Task: estimate the LAK on r2SCAN geometries result for Si3Ge (P-4m2) with a substitutional C concentration of 2.5×10²⁰/cm³ (2.08% of Ge lattice sites) (ordered alloy phase, periodic dopants in the neutral charge state, undoped r2SCAN lattice vectors, spin-orbit effects omitted) (remark: not checked against measurements).
Answer: host-band free-carrier density normalised to the dopant density 0.00

Task: estimate the DFT-r2SCAN result for Sn-doped SiGe (F-43m, 6.25% of Ge sites substituted, 1.5×10²¹ cm⁻³) (ordered alloy phase, periodic dopants in the neutral charge state, undoped r2SCAN lattice vectors, spin-orbit effects omitted) (remark: not checked against measurements).
Answer: host-band free-carrier density normalised to the dopant density 0.00

Task: estimate the LAK on r2SCAN geometries result for Tl-doped InAs (F-43m, 6.25% of In sites substituted, 1.1×10²¹ cm⁻³) (periodic impurity array (q = 0), undoped r2SCAN+rVV10 latt. params., w/o SOC) (remark: not checked against measurements).
Answer: host-band free-carrier density normalised to the dopant density 0.00

Q: What does LAK on r2SCAN geometries give for Ge-site-doped SiGe (F-43m) with 7.3×10²⁰ C atoms per cm³ (3.12% of that sublattice) (ordered alloy phase, periodic dopants in the neutral charge state, undoped r2SCAN lattice vectors, spin-orbit effects omitted) (remark: not checked against measurements)?
A: The host-band free-carrier density normalised to the dopant density is 0.00.

Task: estimate the TASK on r2SCAN geometries result for 3C-SiC (F-43m) with Ge on 3.12% of the Si sites (1.5×10²¹ cm⁻³) (periodic array of neutral dopants, at the undoped r2SCAN lattice, no spin-orbit coupling) (remark: not checked against measurements).
Answer: host-band free-carrier density normalised to the dopant density 0.00

Task: estimate the TASK on r2SCAN geometries result for 4H-SiC (P63mc) with Te on 2.08% of the C sites (1.0×10²¹ cm⁻³) (periodic array of neutral dopants, site beside 4 Si (hexagonal), at the undoped r2SCAN lattice, site symmetry m, no spin-orbit coupling) (remark: not checked against measurements; another form is close in energy, and other methods may prefer it; one dopant per cell can't show mixed charge states).
Answer: host-band free-carrier density normalised to the dopant density 0.00

Q: What does DFT-r2SCAN give for ZnO (space group P63mc) doped with 2.6×10²¹ cm⁻³ Mg (6.25% of the Zn sublattice) (regularly spaced neutral dopants, constrained to the pristine r2SCAN cell, no SO coupling) (remark: not checked against measurements)?
A: The host-band free-carrier density normalised to the dopant density is 0.00.

Task: estimate the TASK on r2SCAN geometries result for InGaZnO4 (R3m) with Al on 6.25% of the In sites (7.7×10²⁰ cm⁻³) (crystal with Ga and Zn in separate layers, periodic array of neutral dopants, at the undoped r2SCAN lattice, no spin-orbit coupling) (remark: not checked against measurements).
Answer: host-band free-carrier density normalised to the dopant density 0.00

Task: estimate the DFT-r2SCAN result for the P42/mnm phase of SnO2 in which germanium substitutes for 2.08% of the tin atoms (5.7×10²⁰ dopants per cm³) (regularly spaced neutral dopants, constrained to the pristine r2SCAN cell, no SO coupling) (remark: not checked against measurements).
Answer: host-band free-carrier density normalised to the dopant density 0.00

Task: estimate the LAK on r2SCAN geometries result for hexagonal GaN (P63mc) in which Ge substitutes for 1.39% of the N (dopant concentration 6.1×10²⁰ cm⁻³) (regularly spaced neutral dopants, constrained to the pristine r2SCAN cell, no SO coupling) (remark: not checked against measurements; one dopant per cell can't show mixed charge states).
Answer: host-band free-carrier density normalised to the dopant density 0.00

Task: estimate the LAK on r2SCAN geometries result for F-43m 3C-SiC with Ge impurities filling 6.25% of the Si sites (N_Ge = 3.0×10²¹ cm⁻³) (regularly spaced neutral dopants, constrained to the pristine r2SCAN cell, no SO coupling) (remark: not checked against measurements).
Answer: host-band free-carrier density normalised to the dopant density 0.00

Q: What does TASK on r2SCAN geometries give for heavily lutetium-doped β-Ga2O3 (C2/m) with dopants occupying 8.33% of the gallium sites (3.2×10²¹ atoms/cm³) (periodic neutral impurity centers, 6 O in the first coordination shell, pristine r2SCAN lattice vectors, non-SOC calculation) (remark: not checked against measurements)?
A: The host-band free-carrier density normalised to the dopant density is 0.00.

Task: estimate the LAK on r2SCAN geometries result for C-substituted Si (Fd-3m, dopant site fraction 3.12%, dopant density 1.5×10²¹ cm⁻³) (regularly spaced neutral dopants, constrained to the pristine r2SCAN cell, no SO coupling) (remark: not checked against measurements).
Answer: host-band free-carrier density normalised to the dopant density 0.00

Task: estimate the LAK on r2SCAN geometries result for cerium-doped SnO2 (space group P42/mnm) with 4.17% of the tin substituted (1.1×10²¹ dopant atoms/cm³) (regularly spaced neutral dopants, constrained to the pristine r2SCAN cell, no SO coupling) (remark: not checked against measurements).
Answer: host-band free-carrier density normalised to the dopant density 0.00

Task: estimate the HSE06 on r2SCAN geometries result for Ge-site-doped SiGe (F-43m) with 8.7×10²⁰ Sn atoms per cm³ (3.7% of that sublattice) (ordered alloy phase, periodic dopants in the neutral charge state, undoped r2SCAN lattice vectors, spin-orbit effects omitted) (remark: not checked against measurements).
Answer: host-band free-carrier density normalised to the dopant density 0.00, calculated band gap of the pristine host 1.100 eV and calculated HOMO–LUMO gap of the doped supercell over the sampled k-points 1.067 eV

Task: estimate the HSE06 on r2SCAN geometries result for heavily cerium-doped β-Ga2O3 (C2/m) with dopants occupying 8.33% of the gallium sites (3.2×10²¹ atoms/cm³) (periodic neutral impurity centers, 6 O in the first coordination shell, pristine r2SCAN lattice vectors, non-SOC calculation) (remark: not checked against measurements; one dopant per cell can't show mixed charge states).
Answer: host-band free-carrier density normalised to the dopant density 0.00

Q: What does TASK on r2SCAN geometries give for the P42/mnm phase of SnO2 in which zirconium substitutes for 3.12% of the tin atoms (8.6×10²⁰ dopants per cm³) (regularly spaced neutral dopants, constrained to the pristine r2SCAN cell, no SO coupling) (remark: not checked against measurements)?
A: The host-band free-carrier density normalised to the dopant density is 0.00.

Task: estimate the HSE06 on r2SCAN geometries result for F-43m 3C-SiC with In impurities filling 6.25% of the C sites (N_In = 3.0×10²¹ cm⁻³) (regularly spaced neutral dopants, constrained to the pristine r2SCAN cell, no SO coupling) (remark: not checked against measurements; one dopant per cell can't show mixed charge states).
Answer: host-band free-carrier density normalised to the dopant density 0.00

Q: What does LAK on r2SCAN geometries give for SnO2 (P42/mnm) with Ge on 6.25% of the Sn sites (1.7×10²¹ cm⁻³) (periodic array of neutral dopants, at the undoped r2SCAN lattice, no spin-orbit coupling) (remark: not checked against measurements)?
A: The host-band free-carrier density normalised to the dopant density is 0.00.

Task: estimate the LAK on r2SCAN geometries result for 0.781 at.% Sn-substituted Si (Fd-3m, impurity density 3.9×10²⁰ cm⁻³) (regularly spaced neutral dopants, constrained to the pristine r2SCAN cell, no SO coupling) (remark: not checked against measurements).
Answer: host-band free-carrier density normalised to the dopant density 0.00

Task: estimate the TASK on r2SCAN geometries result for In2O3 (Ia-3) with Ga on 3.12% of the In sites (9.5×10²⁰ cm⁻³) (periodic array of neutral dopants, site beside 6 O, at the undoped r2SCAN lattice, site symmetry -3, no spin-orbit coupling) (remark: not checked against measurements; another form is close in energy, and other methods may prefer it).
Answer: host-band free-carrier density normalised to the dopant density 0.00

Q: What does LAK on r2SCAN geometries give for Ge-doped 4H-SiC (P6₃mc, 1.0×10²¹ cm⁻³, 2.08% of Si sites substituted) (periodically repeated neutral dopants, h site coordinated by 4 C, r2SCAN lattice constants of the pristine host, site symmetry 3m, no SOC) (remark: not checked against measurements; another form is close in energy, and other methods may prefer it)?
A: The host-band free-carrier density normalised to the dopant density is 0.00.

Task: estimate the HSE06 on r2SCAN geometries result for C-doped SiGe (F-43m, 6.25% of Ge sites substituted, 1.5×10²¹ cm⁻³) (ordered alloy phase, periodic dopants in the neutral charge state, undoped r2SCAN lattice vectors, spin-orbit effects omitted) (remark: not checked against measurements).
Answer: host-band free-carrier density normalised to the dopant density 0.00 and calculated band gap of the pristine host 1.091 eV

Q: What does DFT-r2SCAN give for InP (F-43m) with Bi on 1.56% of the P sites (3.1×10²⁰ cm⁻³) (periodic array of neutral dopants, at the undoped r2SCAN+rVV10 lattice, no spin-orbit coupling) (remark: not checked against measurements)?
A: The host-band free-carrier density normalised to the dopant density is 0.00.

Task: estimate the TASK on r2SCAN geometries result for GaN (P63mc) with Si on 2.08% of the N sites (9.2×10²⁰ cm⁻³) (periodic array of neutral dopants, at the undoped r2SCAN lattice, no spin-orbit coupling) (remark: not checked against measurements; one dopant per cell can't show mixed charge states).
Answer: host-band free-carrier density normalised to the dopant density 0.00

Q: What does TASK on r2SCAN geometries give for SnO2 (P42/mnm) with Zr on 4.17% of the Sn sites (1.1×10²¹ cm⁻³) (periodic array of neutral dopants, at the undoped r2SCAN lattice, no spin-orbit coupling) (remark: not checked against measurements)?
A: The host-band free-carrier density normalised to the dopant density is 0.00.

Q: What does DFT-r2SCAN give for F-43m 3C-SiC with Ga impurities filling 3.7% of the C sites (N_Ga = 1.8×10²¹ cm⁻³) (regularly spaced neutral dopants, constrained to the pristine r2SCAN cell, no SO coupling) (remark: not checked against measurements; one dopant per cell can't show mixed charge states)?
A: The host-band free-carrier density normalised to the dopant density is 0.00.

Q: What does LAK on r2SCAN geometries give for the P42/mnm phase of SnO2 in which germanium substitutes for 3.12% of the tin atoms (8.6×10²⁰ dopants per cm³) (regularly spaced neutral dopants, constrained to the pristine r2SCAN cell, no SO coupling) (remark: not checked against measurements)?
A: The host-band free-carrier density normalised to the dopant density is 0.00.

Q: What does HSE06 on r2SCAN geometries give for Si3Ge in the P-4m2 structure with 12.5% Sn occupancy of the Ge sublattice (1.5×10²¹ cm⁻³) (ordered alloy phase, periodic dopants in the neutral charge state, undoped r2SCAN lattice vectors, spin-orbit effects omitted) (remark: not checked against measurements)?
A: The host-band free-carrier density normalised to the dopant density is 0.00, the calculated band gap of the pristine host is 0.905 eV and the calculated HOMO–LUMO gap of the doped supercell over the sampled k-points is 0.831 eV.

Q: What does LAK on r2SCAN geometries give for zirconium-doped SnO2 (space group P42/mnm) with 6.25% of the tin substituted (1.7×10²¹ dopant atoms/cm³) (regularly spaced neutral dopants, constrained to the pristine r2SCAN cell, no SO coupling) (remark: not checked against measurements)?
A: The host-band free-carrier density normalised to the dopant density is 0.00.

Task: estimate the LAK on r2SCAN geometries result for Si3Ge (P-4m2) with a substitutional Sn concentration of 3.8×10²⁰/cm³ (3.12% of Ge lattice sites) (ordered alloy phase, periodic dopants in the neutral charge state, undoped r2SCAN lattice vectors, spin-orbit effects omitted) (remark: not checked against measurements).
Answer: host-band free-carrier density normalised to the dopant density 0.00

Task: estimate the LAK on r2SCAN geometries result for Tl-doped InGaZnO4 (R3m, 25% of Ga sites substituted, 3.1×10²¹ cm⁻³) (layered Ga/Zn ordering, periodically repeated neutral impurities, r2SCAN lattice of the pure host crystal, spin-orbit coupling not included) (remark: not checked against measurements).
Answer: host-band free-carrier density normalised to the dopant density 0.00